Simulation summary

tetragonal SnO<sub>2</sub> (P42/mnm) with 4.17% of the Sn atoms replaced by Mo (1.1×10²¹ cm⁻³), periodic array of neutral dopants, at the undoped r2SCAN lattice, no spin-orbit coupling by LAK on r2SCAN geometries (remark: not checked against measurements) => theoretical mean energy of the lowest majority-spin Mo d level in the gap (above the valence band edge) 1.28 eV, theoretical bottom of the lowest majority-spin Mo d level in the gap (above the valence band edge) 1.28 eV, theoretical top of the lowest majority-spin Mo d level in the gap (above the valence band edge) 1.29 eV, filling of the lowest majority-spin Mo d level in the gap 100 %, share on Mo of the lowest majority-spin Mo d level in the gap 76 %